Computed values

Y2GeSe (R-3m) by r2SCAN meta-GGA => bulk modulus 70 GPa
LiZr2Ge2 (P4/mbm), spin-orbit: if heavy by r2SCAN meta-GGA => resistivity at 300 K of a square wire 8 nm wide in r2SCAN, with any correction for spin-orbit coupling 55.7 μΩ cm
TbBiV2W2O12 (P21), temperature: 300 by r2SCAN+U (remark: without scattering by spins) => lattice thermal conductivity in its best direction at 300 K by the Boltzmann equation in r2SCAN+U 3.92 W/(m K), mean lattice thermal conductivity with one isotope of each element at 300 K by the Boltzmann equation in r2SCAN+U 3.09 W/(m K), lattice thermal conductivity along a at 300 K by the Boltzmann equation in r2SCAN+U 2.89 W/(m K), lattice thermal conductivity along b at 300 K by the Boltzmann equation in r2SCAN+U 3.92 W/(m K), lattice thermal conductivity along c at 300 K by the Boltzmann equation in r2SCAN+U 2.46 W/(m K)
CsNaY3(O2)F9 (Ama2) by r2SCAN+rVV10 => density 4.18 g/cm³, energy above competing phases 57 meV/atom, cohesive energy 5.56 eV/atom
NaRhGe2O6 (P-31m), temperature: 300, mass of: Na, mass: 6.5 by Boltzmann equation in PET-MAD, on a structure that the potential relaxed and DFT didn't, with Na's mass set to 6.5 => mean lattice thermal conductivity at 300 K by the Boltzmann equation in a learned potential, with one element's mass changed 7.03 W/(m K), lattice thermal conductivity in its best direction at 300 K by the Boltzmann equation in a learned potential, with one element's mass changed 10.19 W/(m K), lattice thermal conductivity in its worst direction at 300 K by the Boltzmann equation in a learned potential, with one element's mass changed 0.72 W/(m K), ratio of the best direction's lattice thermal conductivity to the worst's at 300 K by the Boltzmann equation in a learned potential, with one element's mass changed 14.21, mean lattice thermal conductivity with one isotope of each element at 300 K by the Boltzmann equation in a learned potential, with one element's mass changed 7.12 W/(m K), mean width of the phonons, as a share of their frequency, at 300 K by the Boltzmann equation in a learned potential, with one element's mass changed 6.72 %
BaSr2V2O8 (R-3m) by HSE06 hybrid DFT => volume 14.6 Å³/atom
elpasolite K2NaFeF6 by r2SCAN meta-GGA => volume 14.2 Å³/atom
Zr2TiPd (Cmcm) by r2SCAN meta-GGA => density 7.08 g/cm³, energy above competing phases 110 meV/atom, cohesive energy 5.30 eV/atom, states at Fermi level 0.86 per eV per atom